First-principles data

Within rev-vdW-DF2, the reaction Cu(acac)* + H* → Cu* + Hacac* on Al/Cu-terminated η2-CuAl(001) (axes b < c < a) (Hacac: acetylacetone (enol), acac: acetylacetonate) (remark: this method puts whole depositions too far uphill) is found to have a ΔE of reaction with adsorbates at infinite separation of 0.26 eV.

Within HSE06 on r2SCAN geometries, an O atom (bonded to 4 In; 3.19 Å from the defect) at interstitial H (charge +1; as a hydroxyl; nearest metals In at 2.6 Å, In at 2.7 Å, In at 2.8 Å, In at 2.9 Å and In at 3.1 Å) in amorphous In-Zn oxide (In:Zn = 5:1) (remark: such values missed their lab check; a learned potential made the glass) is found to have a C_Q (e²qQ/h) of ¹⁷O of 2.38 MHz.

C on Hf's site near the interface of amorphous HfO2 on amorphous SiO2 (0.1 Å into the amorphous SiO2 from interface 2, at a site bonded to 7 O) was studied in DFT-HSE06 (remark: one site in one model; a metastable level; includes a wider rearrangement of the stack; not converged with the cell's size; this method missed its lab check; includes rebonding), where its charge transition level above the a-HfO₂ VBM for -1 → 0, at the fixed geometry of the initial charge state equals 2.96 eV, its Franck-Condon relaxation energy in charge state 0 after the vertical transition from -1 equals 1.71 eV and its configuration-coordinate difference ΔQ between the 0 and -1 charge states equals 17.5 amu^½ Å.

Interstitial Na in Dy2O3 (space group Ia-3) (with the pure elements as reservoirs) was studied in rev-vdW-DF2 with HSE06 band edges (remark: a lower state may be missing; the guest's 4f shell is frozen; not checked against measurements), where its ΔHf (EF = E_VBM + Eg/2) equals 0.54 eV.

Within r2SCAN+rVV10, (0001)-oriented wurtzite Al₀.₈₆B₀.₁₄N between shorted (111)-oriented iridium electrodes (8 cation layers, ordered zigzag chains of the minority cation, mismatch taken up by straining the fcc Ir, abrupt interfaces, no domain walls) (remark: not checked against measurements) is found to have a mid-film out-of-plane polarization as a fraction of the bulk value of 99 %.

An O atom (bonded to 1 In and 3 Zn; 2.72 Å from the defect) at an O vacancy holding one H (charge +1; as H on metal; the missing O was bonded to 3 In; nearest metals In at 1.9 Å, In at 2.3 Å, In at 2.6 Å, Zn at 3.3 Å and Zn at 3.3 Å) in amorphous In-Zn oxide (In:Zn = 1:1) was studied in DFT-r2SCAN (remark: such values missed their lab check; a learned potential made the glass; includes a lasting rearrangement of the glass), where its C_Q (e²qQ/h) of ¹⁷O equals 1.18 MHz and its quadrupolar asymmetry parameter ηQ equals 0.66.

An O atom (bonded to 1 In, 1 Ga and 2 Zn; to 1 In, 1 Ga and 1 Zn without the defect; 2.25 Å from the defect) at an O vacancy holding one H (charge -1; as H on metal; the missing O was bonded to 2 In, 1 Ga and 1 Zn; nearest metals Zn at 2.0 Å, Ga at 2.1 Å, In at 2.3 Å, In at 2.5 Å and In at 3.2 Å) in amorphous In-Ga-Zn oxide (In:Ga:Zn = 3:1:1) was studied in DFT-r2SCAN (remark: such values missed their lab check; a learned potential made the glass; it may ionize in a larger cell; metals trap two of the electrons, and in HSE06 such forms are almost never as stable as charge +1), where its C_Q (e²qQ/h) of ¹⁷O equals 3.11 MHz and its quadrupolar asymmetry parameter ηQ equals 0.49.

Within LAK with a full core hole on r2SCAN geometries, an O atom (neighbours Ga at 1.84 Å (which has 4 O), Ga at 1.90 Å (5 O), Ga at 1.98 Å (6 O)) in amorphous In-Ga oxide (In:Ga = 1:5) (defect-free, quenched sample 1, 1 eV broadening, energy scale calibrated to ZnO's measured peak) (remark: such values missed their lab check; a learned potential made the glass) is found to have an E_onset (O K-edge, σ = 0.25 Mb) of 532.25 eV, a center of mass of the O K-edge XAS spectrum between 528 and 548 eV of 539.12 eV, an energy of the 1st of 3 peaks in the oxygen K-edge X-ray absorption spectrum of 535.3 eV, an energy position of oxygen K-edge XANES peak 2 of 3 of 539.7 eV and a hν at O K-edge XAS peak 3 of 3 of 541.7 eV.

Within r2SCAN+rVV10, a Si atom (in a molecule with no bond to the surface; bonded to 4 O) of intact adsorbed Si(OEt)4 on β-Si₃N₄(0001) (6.0 NH₂/nm², 6.0 NH/nm²) (θ = 0.67 nm⁻²) is found to have a shortest Si–O bond of 1.62 Å, a maximum bond distance r_max(Si–O) of 1.63 Å and a z coordinate relative to the highest non-hydrogen atom of the slab without adsorbate of 3.5 Å.

the aqueous cleavage of the Si-Si bond of SiH(OH)-Si on an edge of a ten-atom silicon cage capped with H, as on a (100) face (a cluster model of silicon), by water (helped by H₃PO₄) (3 additional explicit water molecules, 1 M etchant, associative mechanism) was studied in ωB97M-V/C-PCM//B3LYP-D4 (remark: this method missed its lab check; the change with temperature is unreliable), where its log10 of the Eyring rate constant per bond (s⁻¹) at 80 °C and 1 M etchant equals -4.6 and its log10 of the Eyring rate constant per bond (s⁻¹) at 160 °C and 1 M etchant equals -3.5.

the Mn_n cluster (n = 4) on a clean wurtzite ZnO(10-10) slab was studied in r2SCAN+rVV10 (remark: this method missed its lab check; reactions weren't searched for, so a lower one may exist), where its energy of a surface-bond-breaking form relative to the ground-state intact form equals -0.52 eV.

gaseous ZnMeCl (name: chloro(methyl)zinc) was studied in G0W0@ωB97X-D3(BJ)//ωB97X-D3(BJ) (remark: not checked against measurements), where its IE of occupied level 2, numbered from the top with degenerate levels merged equals 11.4 eV, its IE of occupied level 3, numbered from the top with degenerate levels merged equals 13.0 eV, its IE of occupied level 4, numbered from the top with degenerate levels merged equals 14.3 eV, its IE of occupied level 5, numbered from the top with degenerate levels merged equals 17.6 eV, its IE of occupied level 6, numbered from the top with degenerate levels merged equals 17.8 eV and its IE of occupied level 7, numbered from the top with degenerate levels merged equals 22.5 eV.

ZnTe (F-43m) with P on 3.12% of the Te sites (5.6×10²⁰ cm⁻³) (periodic array of neutral dopants, at the undoped r2SCAN+rVV10 lattice, no spin-orbit coupling) was studied in DFT-r2SCAN (remark: not checked against measurements), where its energy difference between the valence band edge and the Fermi level (Ev − EF) equals 0.155 eV and its conduction band edge energy measured from the Fermi level equals 1.983 eV.

SiCl₄* → SiCl₃* + Cl* on O-precovered, Si-terminated tetragonal WSi₂(112) (12.1 O/nm²) (slab area 1.24 × 10⁻¹⁴ cm² per cell) was studied in harmonic transition-state theory on RPBE//rev-vdW-DF2 (remark: the barrier may be too high, as the path starts above the reactants' lowest state; the surface itself rearranges; the layer rearranges into a higher form than its reference, and a lower one may exist; may include a further rebuilding of the surface; the barrier may be too low, as DFT didn't follow the whole path; may be too fast, as any rise to the separated fragments isn't counted), where its log10 of the reactive sticking coefficient at 300 °C, neglecting site blocking by the layer equals -26.2.

A loss peak (mostly the bend of CH bonded to two C and two Mo) in the infrared difference spectrum (after less before, reacting groups only, field normal to the surface, 20 cm-1 line width) of the step C5H5* → C5H4* + H* (earlier: Cp is adsorbed alone) on pristine Mo(110) slab (computational cell 1.1 nm² in area) was studied in r2SCAN+rVV10 (remark: not checked against measurements; the product may have lower forms), where its loss of infrared intensity per cell, expressed as that of a single line of equal height equals 2.4 km/mol.

An O atom (bonded to 2 In and 1 Zn; 3.71 Å from the defect) at an O vacancy (charge 0; the missing O was bonded to 1 In and 3 Zn; nearest metals Zn at 1.9 Å, In at 2.2 Å, Zn at 2.3 Å, Zn at 2.3 Å and In at 3.3 Å) in amorphous In-Zn oxide (In:Zn = 2:1) was studied in LAK on r2SCAN geometries (remark: such values missed their lab check; a learned potential made the glass; includes a lasting rearrangement of the glass), where its C_Q (e²qQ/h) of ¹⁷O equals 4.07 MHz.